Simulation summary

With r2SCAN, we obtain for CsSn [P-43n] a phonon cut-off frequency ν_max of 194 cm^-1, a DOS-weighted average phonon frequency ωav of 68 cm^-1, a Debye temperature ΘD based on the mean phonon frequency ⟨ω⟩ of 131 K, a widest phononic band gap of 50 cm^-1, a zero-point energy correction of 12.7 meV atom⁻¹ and a specific isochoric heat capacity cv at T = 298 K of 0.196 kJ/(kg K).

With r2SCAN+U, we obtain for β-MnO2 [P42/mnm] a phonon cut-off frequency ν_max of 813 cm^-1, a DOS-weighted average phonon frequency ωav of 445 cm^-1, a Debye temperature ΘD based on the mean phonon frequency ⟨ω⟩ of 853 K, a widest phononic band gap of 38 cm^-1, a zero-point energy correction of 82.7 meV atom⁻¹ and a specific isochoric heat capacity cv at T = 298 K of 0.589 kJ/(kg K).

With r2SCAN, we obtain for AgPdF₆ [#2] a phonon cut-off frequency ν_max of 625 cm^-1, a DOS-weighted average phonon frequency ωav of 283 cm^-1, a Debye temperature ΘD based on the mean phonon frequency ⟨ω⟩ of 542 K, a widest phononic band gap of 121 cm^-1, a zero-point energy correction of 52.6 meV atom⁻¹ and a specific isochoric heat capacity cv at T = 298 K of 0.505 kJ/(kg K).

Calculations on Rh₃VS₄ [#215] with r2SCAN (remark: may be too low, without LO-TO splitting) yield a phonon cut-off frequency ν_max of 451 cm^-1.